First-principles data

When a surface Zr atom (bonded to 6 O, and to O of the adsorbate; 1.3 Å below the adsorbate-free surface's top heavy atom) beside intact adsorbed H2O2 on clean m-ZrO2(-111) (coverage 0.75 per nm²) is calculated with r2SCAN ΔSCF on r2SCAN+rVV10 geometries (remark: its lab check passed, but had no case like this; its calibration, in a metal, may not carry over; at best metastable, as a reacted form is lower; less sure for a transition metal in a compound), the Zr 3d5/2 core ionization energy (relative to the vacuum level of the surface with no adsorbate, calibrated using one experimental peak) is 186.73 eV.